Computed values

Calculations on YBiO₂S [P3m1] with DFT (r2SCAN) yield a formation energy from the elements of -2.28 eV atom⁻¹.
Calculations on ZrTiPd₂Cu₂Al₂ [P4̄m2] with MS-PBEl yield a formation energy from the elements of -0.64 eV atom⁻¹.
Calculations on the silver indium tin selenide AgInSnSe₄ [I4̄] with optB88-vdW (remark: doubtful: it includes the strain energy of another functional's geometry) yield a formation energy from the elements of -0.36 eV atom⁻¹.
With DFT (PBEsol), we obtain for SiGe₂S₆ [Fdd2] a formation energy from the elements of -0.46 eV atom⁻¹.
With PET-OMat-S (machine-learned potential), we obtain for MnCoNiCd intermetallic [F4̄3m] a formation energy from the elements of 0.13 eV atom⁻¹.
With DFT (PBEsol), we obtain for the lithium lead bromide LiPbBr₃ [P2₁/m] a formation energy from the elements of -1.27 eV atom⁻¹.
With MACE-MPA-0 (machine-learned potential), we obtain for In₂CO [R3̄m] a formation energy from the elements of -0.04 eV atom⁻¹.
Calculations on Sc₃BrCl₂I₆ [Cm] with DFT (r2SCAN) (remark: doubtful: it includes the strain energy of another functional's geometry) yield a formation energy from the elements of -1.65 eV atom⁻¹.
With DFT (PBEsol), we obtain for InGa₃BBi₅ [R3m] a formation energy from the elements of 0.30 eV atom⁻¹.
Calculations on CdHg₃Se₂STe [Cm] with WC yield a formation energy from the elements of -0.27 eV atom⁻¹.
With PET-MAD-S 1.6 (machine-learned potential), we obtain for Sc₂SbS [P6̄m2] a formation energy from the elements of -1.52 eV atom⁻¹.
With DFT (r2SCAN), we obtain for Pd₂In₂Sn intermetallic [P3̄m1] a formation energy from the elements of -0.47 eV atom⁻¹.
With r2SCAN+D3(BJ), we obtain for TiPb₂S₃Se₃ [P3m1] a formation energy from the elements of -0.52 eV atom⁻¹.
Calculations on the calcium titanium fluoride CaTiF₆ [Fm3̄m] with DFT (PBEsol) yield a formation energy from the elements of -3.66 eV atom⁻¹.
Calculations on the titanium tungsten tantalum carbide TiWTaC₃ [Imm2] with DFT (r2SCAN) yield a formation energy from the elements of -0.61 eV atom⁻¹.
With DFT (r2SCAN), we obtain for ScZnAg2 [P4mm] a formation energy from the elements of -0.18 eV atom⁻¹.
Calculations on the osmium boride Os₂B₃ [P6₃/mmc] with DFT (LDA) yield a formation energy from the elements of -0.27 eV atom⁻¹.
Calculations on the magnesium cobalt boride MgCo₂B₂ [I4/mmm] with r2SCAN+rVV10 yield a formation energy from the elements of -0.24 eV atom⁻¹.
Calculations on Bi₃SbTe₆ [Cm] with PET-OMAD-S+D3(BJ) (machine-learned potential) yield a formation energy from the elements of -0.17 eV atom⁻¹.
With SevenNet-l3i5 (machine-learned potential), we obtain for TiNbZr4Zn6 [I4/mmm] (remark: doubtful: it relaxed to a cell whose proportions differ from the given one's by over 8%) a formation energy from the elements of -0.22 eV atom⁻¹.
Calculations on the silver sulfide Ag₂S₃ [Fdd2] with DFT (PBEsol) yield a formation energy from the elements of 0.03 eV atom⁻¹.
With DFT (r2SCAN), we obtain for Ru₂GeSn [P4/mmm] a formation energy from the elements of -0.11 eV atom⁻¹.
With r2SCAN+rVV10, we obtain for Ta4CuIrAl4 [Amm2] (remark: doubtful: it includes the strain energy of another functional's geometry) a formation energy from the elements of -0.35 eV atom⁻¹.
With hybrid DFT (HSE06), we obtain for the hafnium niobium vanadium carbide HfNb₂VC₄ [I4/mmm] (remark: doubtful: it includes the strain energy of another functional's geometry) a formation energy from the elements of -0.66 eV atom⁻¹.
With SCAN+rVV10, we obtain for YSF [P6₃mc] a formation energy from the elements of -3.32 eV atom⁻¹.
With DFT (LDA), we obtain for the rubidium silver zinc selenide RbAgZnSe₂ [Cmme] (remark: doubtful: it includes the strain energy of another functional's geometry) a formation energy from the elements of -0.62 eV atom⁻¹.
With DFT (PBEsol), we obtain for the aluminum tantalum oxide AlTaO₄ [F4̄3m] a formation energy from the elements of -2.82 eV atom⁻¹.
Calculations on BaLa₂Mn intermetallic [R3m] with MACE-MPA-0 (machine-learned potential) yield a formation energy from the elements of 0.28 eV atom⁻¹.
Calculations on CuAgZnSiSe₄ [I4̄] with optB88-vdW (remark: doubtful: it includes the strain energy of another functional's geometry) yield a formation energy from the elements of -0.35 eV atom⁻¹.
Calculations on SnAs3 [Pmm2] with MACE-MPA-0 (machine-learned potential) (remark: doubtful: it relaxed to a cell whose proportions differ from the given one's by over 8%) yield a formation energy from the elements of 0.00 eV atom⁻¹.
Calculations on the molybdenum tungsten germanide MoWGe₄ [Cmmm] with DFT (r2SCAN) yield a formation energy from the elements of 0.01 eV atom⁻¹.
With AM05, we obtain for the calcium hafnium zirconium nitride Ca₃HfZr₂N₆ [C2/m] (remark: doubtful: it includes the strain energy of another functional's geometry) a formation energy from the elements of -1.59 eV atom⁻¹.